| compound | space group | case | functional | remark | result | observed |
|---|---|---|---|---|---|---|
| GaSe | F-43m | - | RPA@r2SCAN | - | ΔE (vs. I4/mmm phase) 319.6 meV/atom | - |
| C3HClTe3 | P21/c | - | HSE06+D3(BJ) | - | V/N 21.5 Å3/atom | - |
| HgCl2 | P-3m1 | - | PET-MAD-S 1.6 (machine-learned potential) | doubtful: it includes the strain energy of another functional's geometry | ΔE (vs. Pnma phase) 44.41 meV/atom | - |
| UAs2 | P4/nmm | - | HISS | - | density of electronic states g(E) within roughly 0.2 eV on either side of the Fermi level 0.210 states/eV per atom; spin polarisation near the Fermi level 0.46 %; largest on-site spin moment 1.935 Bohr magnetons | ordered moment = 1.61 μB (for U, neutron diffraction) |
| Ba2PtCuSb2 | P-6m2 | +3% biaxial strain in the (0001) plane | GGA-PBEsol | - | density of electronic states g(E) within roughly 0.2 eV on either side of the Fermi level 0.560 states/eV per atom; E(ε) − E(0) 23.26 meV/atom; average in-plane stress (tensile positive) 4.085 GPa | - |
| Co3Cu2In | C2/m | - | GGA-PBEsol | - | V/N 12.3 Å3/atom | - |
| Hf2MgC | Cmcm | - | PET-OMAD-S (machine-learned potential) | - | lowest ω_opt(Γ) (< 0 if imaginary) -61.23 cm-1 | - |
| K2LiAg3V2O8 | P-4 | +1% biaxial strain in the (001) plane | GW (G₀W₀@r2SCAN) | - | computed energy band gap 3.40 eV | - |